Calculated properties

* a-InGaZnO (In:Ga:Zn = 3:1:2), Ga atom (bonded to 4 O; to 5 O without the defect; 2.21 Å from the defect) at an O vacancy (charge 0; the missing O was bonded to 1 In, 2 Ga and 1 Zn; nearest metals In at 1.7 Å, Ga at 2.0 Å, Zn at 2.1 Å, Ga at 2.2 Å and In at 3.7 Å): LAK on r²SCAN geometries (remark: such values missed their lab check; a learned potential made the glass; it may ionize in a larger cell; the sign means little, as η is near 1) quadrupole coupling C_Q of ⁷¹Ga -19.3 MHz
* amorphous InGaZnO4, Ga atom (bonded to 4 O; 3.80 Å from the defect) at an O vacancy (charge 0; the missing O was bonded to 3 In and 1 Ga; nearest metals In at 1.5 Å, In at 2.1 Å, Ga at 2.5 Å, In at 2.8 Å and Ga at 3.5 Å): LAK on r²SCAN geometries (remark: such values missed their lab check; a learned potential made the glass) quadrupole coupling C_Q of ⁷¹Ga 10.4 MHz
* amorphous In-Ga-O with In:Ga = 1:1, Ga atom (bonded to 4 O; 3.78 Å from the defect) at an O vacancy (charge 0; the missing O was bonded to 1 In and 2 Ga; nearest metals Ga at 1.5 Å, Ga at 1.6 Å, In at 2.3 Å, In at 3.5 Å and Ga at 3.6 Å): HSE06 on r²SCAN geometries (remark: such values missed their lab check; a learned potential made the glass; includes a lasting rearrangement of the glass) quadrupole coupling C_Q of ⁷¹Ga 26.0 MHz
* a-InGaZnO (In:Ga:Zn = 2:2:1), Ga atom (bonded to 4 O; 3.86 Å from the defect) at interstitial H (charge +1; as a hydroxyl; nearest metals Ga at 2.4 Å, In at 2.5 Å, Ga at 2.7 Å, Ga at 2.8 Å and In at 3.2 Å): r2SCAN meta-GGA (remark: such values missed their lab check; a learned potential made the glass) quadrupole coupling C_Q of ⁷¹Ga 18.2 MHz, field-gradient asymmetry η 0.74